Computed values

Q: What does r2SCAN give for ScPt7Si2 [I4/mmm]?
A: The theoretical density is 15.63 g/cc, the energy relative to competing phases is 2 meV atom⁻¹, the cohesive energy is 6.25 eV/atom and the electronic DOS g(EF) is 0.26 per eV per atom.

Task: estimate the r2SCAN+U+rVV10 result for sarcopside-type Ni3(PO4)2 [P21/c].
Answer: theoretical density 4.47 g/cc and energy relative to competing phases -26 meV atom⁻¹

Task: estimate the r2SCAN result for half-Heusler ZrRhBi.
Answer: theoretical density 10.19 g/cc, energy relative to competing phases -235 meV atom⁻¹ and cohesive energy 5.31 eV/atom

Q: What does r2SCAN+U give for Bi2Mn2O7 [C2/m]?
A: The theoretical density is 6.24 g/cc, the energy relative to competing phases is 405 meV atom⁻¹ and the electronic DOS g(EF) is 0.21 per eV per atom.